{"compound": "tetragonal Ni5Pt3", "space_group": "P4/mmm, #123", "method": "r2SCAN", "mean Bader basin volume (Ni) [Å³]": 10.3, "mean Bader basin volume (Pt) [Å³]": 16.1}
{"compound": "orthorhombic Ti3Ni", "space_group": "Cmcm, #63", "method": "r2SCAN", "resistivity times mean free path along worst axis [×10⁻¹⁶ Ω m²]": 23.5}